First-principles data

(101)-oriented alpha-cristobalite SiO₂ with 4.9 Q3 Si-OH surface sites per nm², band of the bend of CH bonded to two C and Hf (mixed with the C-C stretch of CH bonded to two C and Hf; the 4th highest in wavenumber of 6 such; 2 modes per cell) at the reacting site after the step O-Hf(C5H5)(NMe2)2* → O-HfH(C5H5)(NMe2)* + MeN=CH2 (earlier: HfCp(NMe2)3 binds at O-H and loses NMe2 as HNMe2), supercell cross-section 1.6 nm² / r²SCAN+rVV10 (remark: such values missed their lab check in r2SCAN+rVV10; the product may have lower forms) / harmonic wavenumber (intensity-weighted mean): 1030 cm-1 / harmonic wavenumber with D in place of H: 782 cm-1
a-Al₂O₃ (7.2 OH/nm²), bis(tert-butylimido)bis(dimethylamido)molybdenum adsorbed on a full inhibitor layer of butylphosphonic acid (bound by BuPO3H2 + OH* → PC4H10O3* + H2O; 5.4 per nm²), simulation cell cross-section 1.11 nm² / transition-state theory on HSE06-D3(BJ)//r²SCAN+rVV10 (remark: not checked against measurements; crowded by its periodic images; one patch of a glass that a learned potential made; the reference layer relaxed to a lower form; the slab has a lower form; with estimated vibrations) / log10 of the rate constant of molecular desorption in s⁻¹ (150 °C): 11.5